At the harmonic transition-state theory on RPBE//rev-vdW-DF2 level, Ru(acac)2* → Ru(CH$_{3}$C(O)CHC(CH$_{2}$)O)(acac)* + H* on Ru(10$\bar{1}$1) (acac: acetylacetonate) shows a log10 k$_{f}$(200 °C) in s⁻¹ of 8.5, a log10 k$_{f}$(300 °C) in s⁻¹ of 9.1, a log10 k$_{f}$(400 °C) in s⁻¹ of 9.5 and a common logarithm of the rate constant of the back reaction in s⁻¹ per site, at 300 °C and unit coverages of 6.0.

According to harmonic transition-state theory on optB88-vdW//rev-vdW-DF2, the reaction HBr* → Br* + H* on Al-terminated Al3Ta(110) (remark: the same calculation in rev-vdW-DF2 missed its lab check on barriers) has a log10 k$_{f}$(200 °C) in s⁻¹ of 12.1, a log10 k$_{f}$(300 °C) in s⁻¹ of 12.2, a log10 k$_{f}$(400 °C) in s⁻¹ of 12.2 and a log10 of the reaction probability per gas-surface collision at 300 °C of -0.1.

At the harmonic transition-state theory on r2SCAN+rVV10//rev-vdW-DF2 level, NH$_{2}$CH$_{2}$CH$_{2}$N(a) → NHCH$_{2}$CH$_{2}$N(a) + H(a) on NiAl(110)-Al/Ni (remark: the same calculation in rev-vdW-DF2 missed its lab check on barriers) shows a log10 k$_{f}$(200 °C) in s⁻¹ of 3.4, a log10 k$_{f}$(300 °C) in s⁻¹ of 5.1, a log10 k$_{f}$(400 °C) in s⁻¹ of 6.3 and a common logarithm of the rate constant of the back reaction in s⁻¹ per site, at 300 °C and unit coverages of 3.8.

At the harmonic transition-state theory on RPBE//rev-vdW-DF2 level, loss of one O atom from adsorbed CO$_{2}$ to the surface, forming CO* and O*, on Al-terminated RuAl(100) shows a log10 k$_{f}$(200 °C) in s⁻¹ of 5.3, a log10 k$_{f}$(300 °C) in s⁻¹ of 6.8, a log10 k$_{f}$(400 °C) in s⁻¹ of 7.8, a common logarithm of the rate constant of the back reaction in s⁻¹ per site, at 300 °C and unit coverages of 6.0 and a log10 of the reaction probability per gas-surface collision at 300 °C of -2.3.

At the harmonic transition-state theory on optB88-vdW//rev-vdW-DF2 level, CH$_{3}$N(CH)CH(a) → CH$_{3}$NCH(a) + CH(a) on the iridium (111) surface (remark: the same calculation in rev-vdW-DF2 missed its lab check on barriers) shows a log10 k$_{f}$(200 °C) in s⁻¹ of 3.6, a log10 k$_{f}$(300 °C) in s⁻¹ of 5.2, a log10 k$_{f}$(400 °C) in s⁻¹ of 6.4 and a common logarithm of the rate constant of the back reaction in s⁻¹ per site, at 300 °C and unit coverages of -0.6.

According to harmonic transition-state theory on RPBE//rev-vdW-DF2, the reaction CH$_{2}$CHO* + O* → CHCHO* + OH* on the Mo(321) surface has a log10 of the site-normalized forward rate constant in s⁻¹ at unit coverages, 200 °C of -1.1, a log10 of the site-normalized forward rate constant in s⁻¹ at unit coverages, 300 °C of 1.4, a log10 of the site-normalized forward rate constant in s⁻¹ at unit coverages, 400 °C of 3.1 and a common logarithm of the rate constant of the back reaction in s⁻¹ per site, at 300 °C and unit coverages of 2.5.

According to harmonic transition-state theory on r2SCAN+rVV10//rev-vdW-DF2, the reaction SiO* → O* + Si* on Si-terminated Mo5Si3(110) (remark: the same calculation in rev-vdW-DF2 missed its lab check on barriers) has a log10 k$_{f}$(200 °C) in s⁻¹ of 8.3, a log10 k$_{f}$(300 °C) in s⁻¹ of 9.1, a log10 k$_{f}$(400 °C) in s⁻¹ of 9.7, a common logarithm of the rate constant of the back reaction in s⁻¹ per site, at 300 °C and unit coverages of 6.5 and a log10 of the reaction probability per gas-surface collision at 300 °C of 0.0.

According to harmonic transition-state theory on optB88-vdW//rev-vdW-DF2, the reaction Mo(NH)I3* + H* → Mo(NH)I2* + HI* on Mo/N-terminated β-Mo2N(001) (remark: the same calculation in rev-vdW-DF2 missed its lab check on barriers; the program warned about an electronic state; close to its periodic image, so may depend on the cell's size; only an estimate, as no saddle converged) has a log10 of the site-normalized forward rate constant in s⁻¹ at unit coverages, 200 °C of -12.1, a log10 of the site-normalized forward rate constant in s⁻¹ at unit coverages, 300 °C of -7.7, a log10 of the site-normalized forward rate constant in s⁻¹ at unit coverages, 400 °C of -4.6 and a common logarithm of the rate constant of the back reaction in s⁻¹ per site, at 300 °C and unit coverages of 6.3.

According to harmonic transition-state theory on RPBE//rev-vdW-DF2, the loss of one O atom from adsorbed CH$_{3}$N(CH$_{3}$)CHO to the Cu(111) surface, leaving CH$_{3}$N(CH)CH$_{3}$* and O* (remark: the reactant is unbound in this method, so this means little) has a log10 k$_{f}$(200 °C) in s⁻¹ of -8.1, a log10 k$_{f}$(300 °C) in s⁻¹ of -4.6 and a log10 k$_{f}$(400 °C) in s⁻¹ of -2.1.

According to harmonic transition-state theory on rev-vdW-DF2, Ti(NH)F$_{2}$(a) → TiNF$_{2}$(a) + H(a) on TiN(100)-N/Ti (remark: this method missed its lab check on barriers) has a log10 k$_{f}$(200 °C) in s⁻¹ of 0.3, a log10 k$_{f}$(300 °C) in s⁻¹ of 2.3, a log10 k$_{f}$(400 °C) in s⁻¹ of 3.7 and a common logarithm of the rate constant of the back reaction in s⁻¹ per site, at 300 °C and unit coverages of 8.7.

At the harmonic transition-state theory on rev-vdW-DF2 level, the reaction WOI* → WI* + O* on Si-terminated tetragonal WSi2(112) (remark: this method missed its lab check on barriers; the saddle has no imaginary mode on a rigid slab; the barrier may be too low, as DFT didn't follow the whole path) shows a log10 k$_{f}$(200 °C) in s⁻¹ of 0.4, a log10 k$_{f}$(300 °C) in s⁻¹ of 2.5 and a log10 k$_{f}$(400 °C) in s⁻¹ of 4.0.

According to harmonic transition-state theory on r2SCAN+rVV10//rev-vdW-DF2, the reaction SiHOCH(CH3)2* → CH3CH(CH3)O* + SiH* on Si-terminated C49-TiSi2(021) (axes a < c < b) (remark: the same calculation in rev-vdW-DF2 missed its lab check on barriers; the surface itself rearranges) has a log10 k$_{f}$(200 °C) in s⁻¹ of 12.3, a log10 k$_{f}$(300 °C) in s⁻¹ of 12.5 and a log10 k$_{f}$(400 °C) in s⁻¹ of 12.7.

At the harmonic transition-state theory on rev-vdW-DF2 level, the decomposition of adsorbed CH$_{2}$NH to adsorbed CH$_{2}$N and adsorbed H on the silicon-terminated (10$\bar{1}$1) face of hexagonal MoSi$_{2}$ (remark: this method missed its lab check on barriers) shows a log10 k$_{f}$(200 °C) in s⁻¹ of 2.5, a log10 k$_{f}$(300 °C) in s⁻¹ of 4.5, a log10 k$_{f}$(400 °C) in s⁻¹ of 6.0, a common logarithm of the rate constant of the back reaction in s⁻¹ per site, at 300 °C and unit coverages of 4.7 and a log10 of the reaction probability per gas-surface collision at 300 °C of 0.0.

At the harmonic transition-state theory on RPBE//rev-vdW-DF2 level, the reaction Al(N(CH3)2)2(iPr-amd)* → Al(N(CH3)2)(iPr-amd)* + N(CH3)2* on Al-terminated θ-CuAl2(001) (iPr-amd: N,N'-diisopropylacetamidinate) shows a log10 k$_{f}$(200 °C) in s⁻¹ of 7.9, a log10 k$_{f}$(300 °C) in s⁻¹ of 8.8, a log10 k$_{f}$(400 °C) in s⁻¹ of 9.4, a common logarithm of the rate constant of the back reaction in s⁻¹ per site, at 300 °C and unit coverages of 4.0 and a log10 of the reaction probability per gas-surface collision at 300 °C of -13.6.

According to harmonic transition-state theory on optB88-vdW//rev-vdW-DF2, the loss of hydrogen from SiH$_{3}$N(C(CH$_{3}$)(NCH$_{3}$))(CH$_{3}$)* to form SiH$_{2}$N(C(CH$_{3}$)(NCH$_{3}$))(CH$_{3}$)* and H* on the Si-terminated (111) facet of CoSi$_{2}$ (remark: the same calculation in rev-vdW-DF2 missed its lab check on barriers; the saddle is mainly another motion than the bond's breaking) has a log10 k$_{f}$(200 °C) in s⁻¹ of 7.2, a log10 k$_{f}$(300 °C) in s⁻¹ of 8.1, a log10 k$_{f}$(400 °C) in s⁻¹ of 8.7, a common logarithm of the rate constant of the back reaction in s⁻¹ per site, at 300 °C and unit coverages of -3.7 and a log10 of the reaction probability per gas-surface collision at 300 °C of -1.5.

At the harmonic transition-state theory on rev-vdW-DF2 level, CHCHCCCHCHCC* dissociation into CCCHCHCC* and C$_{2}$H$_{2}$* on the Al/Ir-terminated IrAl(110) surface (remark: this method missed its lab check on barriers) shows a log10 k$_{f}$(200 °C) in s⁻¹ of -1.7, a log10 k$_{f}$(300 °C) in s⁻¹ of 0.9, a log10 k$_{f}$(400 °C) in s⁻¹ of 2.8 and a common logarithm of the rate constant of the back reaction in s⁻¹ per site, at 300 °C and unit coverages of 0.9.